Calculated properties

Formula	Symmetry	System	Theory	Remark	Result
CaCu₂ZnO₄	Pmmm	-	rev-vdW-DF2	-	optical reflectance for 589 nm light 18.28 %; n at 589 nm 1.686; imaginary refractive index (589 nm) 1.019; n at 193 nm 1.448; imaginary refractive index (193 nm) 1.049
HfInTe₂	R3̄m	-	mBEEF	-	mean atomic volume 33.1 Å³/atom
Ti8Ru3Ag	P4/mmm	-	HSE06	-	frequency of the lowest Γ-point optical mode (negative values denote imaginary frequencies) 55.73 cm-1
Mn₂GeBr₆	P3̄1c	-	r²SCAN+rVV10	doubtful	hole effective mass mh* harmonically averaged over directions 1.421 m₀
Ba2SrI6	P-62m	+1.6% uniaxial strain along [11-20]	HSE06	-	strain averaged over the two transverse directions -0.580 %
manganese aluminum	P4/mmm	ferromagnetic alignment	r2SCAN	-	mean atomic volume 13.4 Å³/atom
NaLiMgZrSe4	P2/m	-1% uniaxial strain along [100]	HSE06	-	calculated min. direct gap 1.298 eV; hole effective mass mh* harmonically averaged over directions 0.457 m₀; elastic strain energy 0.579 meV atom⁻¹; longitudinal stress in uniaxial tension (+) or compression (−) -0.827 GPa
FeCoAl₄O₈	F4̄3m	-	PBEsol	not the ground state	mean atomic volume 9.5 Å³/atom
In₂GeTe	I4̄2d	-	PBEsol+D3(BJ)	-	calculated E_gap 0.00 eV
Fe₇Sn	I4/mmm	-	PBEsol	-	density 8.790 g/cm3; average nearest-neighbor distance 2.464 Å; lattice parameter along the a axis 4.022 Å; lattice parameter c 11.90 Å; mean bond length between the Sn site and its 8 nearest neighbours 2.581 Å
FeSnPb	Ima2	-	r2SCAN	-	magnetic moment 0.72 Bohr magnetons per atom
LaLuSi₂	Amm2	-	HSEsol	-	calculated E_gap 0.00 eV
Ta2WFe	P4/mmm	spins alternating (110) planes	PBEsol	-	density of electronic states g(E) within roughly 0.4 eV on either side of the Fermi level 0.799 states/eV per atom; maximum local spin moment 0.338 μ_B; energy difference E − E(FM start) 33.63 meV per Fe atom
Zr₂S₃	C2/m	-2.25% uniaxial deformation along [100]	PBEsol	-	calculated E_gap 0.00 eV
Ba5As3	P63/mcm	-	MACE-MPA-0 (machine-learned potential)	-	mean atomic volume 38.1 Å³/atom
MgZnHg2Te4	I-42m	+1% biaxial strain in the (001) plane	MACE-MPA-0 (machine-learned potential)	-	mean atomic volume 34.8 Å³/atom